## D022 titanium trialuminide, at 6 GPa
GGA-PBEsol results
volume change: -4.763 %

## hexagonal beryllium (space group P63/mmc), at 1.5 GPa
GGA-PBEsol results
volume change: -1.181 %

## AlBNP (space group P3m1), at 8 GPa
GGA-PBEsol results
volume change: -4.181 %

## D022 tantalum trialuminide, at 6 GPa
GGA-PBEsol results
volume change: -3.912 %

## rhombohedral sodium yttrium sulfide (space group R-3m), at 0.5 GPa
GGA-PBEsol results
volume change: -1.015 %

## alpha-Zr2N2S, at 2 GPa
GGA-PBEsol results
volume change: -1.142 %

## H-phase Ti2CS, at 5 GPa
GGA-PBEsol results
volume change: -2.394 %

## RbLaO2 (space group R-3m), at 7.5 GPa
GGA-PBEsol results
volume change: -8.366 %

## phi-AgIn2 (space group I4/mcm), at 1 GPa
GGA-PBEsol results
volume change: -1.437 %

## lithium niobite (LiNbO2), at 16 GPa
GGA-PBEsol results
volume change: -8.111 %

## rhombohedral bismuth (space group R-3m), at 2 GPa
GGA-PBEsol results
volume change: -4.412 %

## θ-TaN (space group P-6m2), at 6 GPa
r²SCAN results
volume change: -1.600 %